DFT results

| Compound | Symmetry | Case | Functional | Remark | Result |
|---|---|---|---|---|---|
| C20H20AsF6O4S12 | P-1 | - | PBEsol+D3(BJ) | - | density of states within about 0.4 eV of the Fermi level 0.072 states/eV per atom |
| WMoZr6N12 | Cm | under uniaxial strain of +1% in the [010] direction | r2SCAN | - | volume 12.6 Å³ per atom |
| Pb5CdSeTe5 | P3m1 | - | HSE06 | - | electron effective mass 0.15 electron masses |
| Ca2AlGaN2 | P4mm | - | SevenNet-0 (machine-learned potential) | - | volume 15.9 Å³ per atom |
| Mo3S4Se2 | Cm | +1.5% biaxial strain in the (001) plane | OFR2 | doubtful | electron effective mass 0.68 electron masses |
| Nb2NaKS6 | Pmm2 | - | PBEsol | - | calculated band gap 0.00 eV |
| MgCaLi2Cl6 | R3 | - | PBEsol | - | hole mass (harmonic mean over directions) 1.213 m_e |
| AgCuBi | I4/mmm | - | PET-MAD-S 1.6 (machine-learned potential) | - | formation energy 0.13 eV per atom |